Computed values

hexagonal gadolinium indate by r²SCAN (remark: the magnetic order is undecided) → total magnetic moment per atom 0.47 μ_B/atom
hafnium zirconium nitride HfZr2N4 in Pnma, (1 0 1) slab by r²SCAN → surface formation energy 1.70 J m⁻²